Computed values

hcp Co in No. 194, H interstitial migration, path: the lowest for long-range travel by RPBE => activation barrier for hopping 0.52 eV